According to DFT (PBE), SnGeSi4O12 (space group C2) has an electron band mass of 0.50 m₀.
At the rSCAN level, neutral interstitial oxygen in InGaPSb (space group P3m1, No. 156) (36-atom cell, from the pure elements) (remark: doubtful: it includes the strain energy of another functional's geometry) shows an energy of formation of -2.68 eV.
According to DFT (PBEsol), Fe substituting for Co (site 3 of 3) in Co3NiB2 (space group Cmmm) (1 in 18) has a substitutional energy of -0.19 eV.
According to DFT (PBE), a neutral Zn vacancy (site 3 of 3) in MgZn3O4 (space group R3m) (32-atom cell) has an average outward displacement of the defect's nearest neighbors of 0.170 Å and a largest atomic shift in the host crystal of 0.178 Å.
According to DFT (PBE), GaAl (space group R-3m) has a N(E) within ~0.2 eV of EF of 0.395 states/eV per atom and a mean magnitude of the group velocity on the Fermi surface of 14.11 10⁵ m/s.
According to optB88-vdW, a neutral Se vacancy (site 1 of 6) in InAlSe2 (space group Cm) (36-atom cell, from the pure elements) (remark: doubtful: it includes the strain energy of another functional's geometry) has an energy of formation of 3.06 eV.
At the DFT (PBEsol) level, the (110) facet of WSnS2Te2 (space group Imm2, No. 44) (5.4 Å film) shows an ionisation energy of 5.25 eV.
According to DFT (PBE), the (100) facet of LiMnAsO4 (lithium manganese arsenate) (space group I-4, No. 82) (5.0 Å film) has a surface energy γ of 0.51 J m⁻².
At the DFT (PBEsol) level, the (10-10) surface of hcp Sr (space group P63/mmc) (7.2 Å film) shows an average nearest-neighbor distance ⟨dNN⟩ of 4.069 Å, a slab thickness d between the centres of the outermost atoms of 4.802 Å and a minimum nearest-neighbour distance of 4.069 Å.
According to DFT-LDA, BiS2 (bismuth disulfide) (space group C2/m, No. 12) has a theoretical smallest direct gap of 1.129 eV.
According to r²SCAN+D3(BJ)-ATM, the neutral indium vacancy (next to 1 Ga and 3 S) in InGaSSe (space group P3m1, No. 156) (32-atom cell) has a highest spin magnetic moment among all atomic sites of 0.147 Bohr magnetons.
At the DFT (PBE) level, fcc nickel shows a magnetization M of 0.64 μB/atom. Measurements on it find a saturation moment per atom of 0.606 μB (fcc, 0 K).
According to DFT (PBE), a neutral magnesium-on-tellurium antisite defect (site 1 of 5) in Mg2HgZn2Te5 (space group Cm, No. 8) (30-atom cell, from the pure elements) has an energy of formation of 2.25 eV.
At the DFT (PBE) level, ZrTiH2 (space group Pmmm) shows a N(E) within ~0.4 eV of EF of 0.607 states/eV per atom.
At the DFT (PBEsol) level, the (110) surface of Ga2AlSb3 (space group C2221) (17.4 Å film) shows a theoretical smallest direct gap of 0.583 eV.
At the DFT (r2SCAN) level, the (001) facet of neighborite (sodium magnesium fluoride) (5.4 Å film) shows an average nearest-neighbor distance ⟨dNN⟩ of 1.989 Å, a slab thickness d between the centres of the outermost atoms of 4.530 Å and a minimum nearest-neighbour distance of 1.893 Å.